DFT results

crystal & system & method & remark & result \\
\hline
bare TiN(100) & tricarbonyl(trimethylenemethane)ruthenium adsorbed on a full inhibitor layer of butanoic acid (bound by nPrCOOH → C4H7O2* + ½ H2; 5.6 per nm²), less one molecule per cell,, 1.78 nm² cell, gas at 10 Pa & transition-state theory on r²SCAN+rVV10 & not checked against measurements; its electronic state is in doubt; with estimated vibrations & log10 of the equilibrium fractional coverage by the intact molecule, ignoring reactions (250 °C) -10.7 \\
a-HfO2 with a surface OH coverage of 6.7 per nm² & tetrakis(dimethylamido)hafnium adsorbed on a full inhibitor layer of 1-octanethiol (bound by OctSH + OH* → C8H17S* + H2O; 4.2 per nm²), less one molecule per cell,, surface cell area 1.19 nm², p = 10 Pa & transition-state theory on rev-vdW-DF2//r²SCAN+rVV10 & not checked against measurements; one patch of a glass that a learned potential made; with estimated vibrations & log10 of the equilibrium fractional coverage by the intact molecule, ignoring reactions (250 °C) -9.4 \\
bare W(110) & bis(ethylcyclopentadienyl)ruthenium adsorbed on a full inhibitor layer of butanethiol (bound by BuSH → C4H9S* + ½ H2; 6.1 per nm²), 1.48 nm² cell, gas at 10 Pa & transition-state theory on optB88-vdW//r²SCAN+rVV10 & not checked against measurements; with estimated vibrations & log10 of the equilibrium fractional coverage by the intact molecule, ignoring reactions (250 °C) -9.3 \\
a-SiO2 with a surface OH coverage of 4.1 per nm² & dicobalt hexacarbonyl tert-butylacetylene adsorbed on a full inhibitor layer of (dimethylamino)trimethylsilane (bound by SiMe3(NMe2) + H* → SiC3H9* + C2H7N; 2.8 per nm²), less one molecule per cell,, surface cell area 1.45 nm², p = 10 Pa & transition-state theory on ωB97M-V//r²SCAN+rVV10 & not checked against measurements; its electronic state is in doubt; one patch of a glass that a learned potential made; the slab has a lower form; with estimated vibrations & log10 of the equilibrium fractional coverage by the intact molecule, ignoring reactions (250 °C) -6.9 \\
Ru(0001)-(2×2)-O (0.25 ML, hcp sites) & methoxo(methyl)bis(methylcyclopentadienyl)hafnium adsorbed, surface cell area 1.01 nm², p = 10 Pa & transition-state theory on r²SCAN+rVV10 & not checked against measurements; crowded by its periodic images & log10 of the equilibrium fractional coverage by the intact molecule, ignoring reactions (250 °C) -0.1 \\
Cu(111) (clean surface) & TiI4 adsorbed on a full inhibitor layer of butanethiol (bound by BuSH → C4H9S* + ½ H2; 6.1 per nm²), less one molecule per cell,, surface cell area 1.48 nm², p = 10 Pa & transition-state theory on rev-vdW-DF2//r²SCAN+rVV10 & not checked against measurements; with estimated vibrations & log10 of the equilibrium fractional coverage by the intact molecule, ignoring reactions (400 °C) -8.7 \\